Computed values

| crystal | space group | case | functional | BEEF-vdW error estimate for E$_{ads}$(Cl) [eV] | σ(E$_{ads}$) of OH from the BEEF-vdW ensemble [eV] | standard deviation of E$_{ads}$(Cl) − E$_{ads}$(OH) over the BEEF-vdW ensemble [eV] |
|---|---|---|---|---|---|---|
| C15 HfZn2 | Fd-3m | (110) surface, slab: large | the study of adsorption in BEEF-vdW (on RPBE's structures) | 0.17 | 0.26 | 0.11 |